Simulation summary

Within r2SCAN, the Sr-Ni-Cd compound SrNi$_{2}$Cd [R$\bar{3}$m] is found to have a density of states within about 0.2 eV of the Fermi level of 0.575 states/eV per atom.

the Nb-Hf compound Nb$_{5}$Hf [C2/m] (-1.5% [100] uniaxial strain) was studied in HSE06, where its volume equals 18.5 Å³ per atom.

Within PBEsol, nickel gallium germanide (Ni$_{9}$GaGe$_{2}$) [P$\bar{3}$m1] is found to have an energy of formation of -0.34 eV per atom.

KLaAg2I6 [R3] was studied in r²SCAN+D3(BJ), where its computed smallest direct gap equals 2.270 eV.

FeOPdTe [P4/nmm] was studied in HSE06 (remark: doubtful: it relaxed to a cell whose proportions differ from the given one's by over 8%), where its lowest optical phonon at the zone centre (negative if imaginary) equals 37.03 cm⁻¹.

Bi$_{2}$O$_{2}$Se [Immm] was studied in PBEsol, where its lowest optical phonon at the zone centre (negative if imaginary) equals -56.01 cm⁻¹.

Within PBEsol, rubidium potassium oxide (RbKO) [R$\bar{3}$m] is found to have a shear modulus (Hill average) of 11.28 GPa, a Young's modulus (Hill average) of 29.87 GPa, an elastic constant C11 of 44.91 GPa, an elastic constant C12 of 18.53 GPa and an elastic constant C13 of 24.94 GPa.

barium platinum phosphide (BaPt$_{3}$P) [P4mm] was studied in r2SCAN, where its density of states within about 0.2 eV of the Fermi level equals 0.549 states/eV per atom, its Drude plasma energy (mean over directions) equals 3.972 eV, its Drude plasma energy (in the basal plane) equals 3.630 eV, its Drude plasma energy (along c) equals 4.579 eV, its resistivity times mean free path, ρλ (mean over directions) equals 16.73 10⁻¹⁶ Ω m² and its resistivity times mean free path, ρλ (in the basal plane) equals 19.20 10⁻¹⁶ Ω m².